HSE06 predicts that La2NBr3 [C2/c, No. 15] has a calculated band gap Eg of 4.3 eV. HSE06 predicts that SbAsO4 [P21/m, No. 11] has a calculated band gap Eg of 4.5 eV. HSE06 predicts that Ba3P6O6N8 [P-3, No. 147] has a calculated band gap Eg of 6.0 eV. r2SCANh gives Sm3SbO7 [Amm2, No. 38] (remark: 4f levels left out) a calculated band gap Eg of 4.8 eV.